compound & space group & experimental value & method & result \\
\hline
SrPd₂Cu₃ & #191 & - & r²SCAN & Vzz(Sr) 8.23 ×10²¹ V/m²; Sr-site field-gradient asymmetry parameter 0.00; Sr quadrupolar coupling constant CQ (absolute value) 60.7 MHz; highest-frequency Sr NQR line 10.1 MHz; Vzz(Pd) -6.04 ×10²¹ V/m²; Pd-site field-gradient asymmetry parameter 0.00 \\
KAg2OsCl8 & P-1 & - & r2SCAN+rVV10 & average electron effective mass 6.00 m_0 \\
Cu₃TiO₄ & #10 & - & r2SCAN+U & magnetization M 0.00 μB/atom \\
CoPt & R-3m & CoPt (P4/mmm): saturation magnetisation = 1 T (0 K, bulk) & r²SCAN & saturation magnetic polarisation Js 0.97 T; spin polarisation at the Fermi level -55 % \\
PtRhSe4 & C2/m & - & r2SCAN+rVV10 & L* 76; CIELAB red-green coordinate a* 0.00; CIELAB yellow-blue coordinate b* -4; C* 4 \\
CaAg2InCl8 & P2/m & - & r2SCAN+rVV10 & splitting between the top valence band and the next same-spin band 0.09 eV \\
Mn₂Ni₉Te & #123 & - & r²SCAN & absolute local spin moment on Mn including SOC 3.58 μ_B; total spin moment M_spin with spin–orbit coupling (SOC) 12.51 μB per formula unit \\
tellurium(IV) bromide & #15 & - & r2SCAN+rVV10 & average electron effective mass 1.60 m_0 \\
Cu₂Mn₃O₈ & #12 & - & r2SCAN+U & computed band gap 0.77 eV \\
ScPdPtIn & #216 & - & r²SCAN & avg. Bader vol. (Sc) 10.2 Å^3; avg. Bader vol. (Pd) 19.6 Å^3; avg. Bader vol. (Pt) 23.6 Å^3; avg. Bader vol. (In) 16.4 Å^3 \\
NaIn₃Cr₂Cl₉ & #12 & - & r2SCAN+U+rVV10 & energy above the hull (EAH) 49 meV atom⁻¹; density 3.58 g/cm3 \\
Cs2Y2PaS6 & C2/m & - & r2SCAN+rVV10 & splitting between the top valence band and the next same-spin band 2.32 eV; absolute energy difference between the majority- and minority-spin VBMs 2.33 eV \\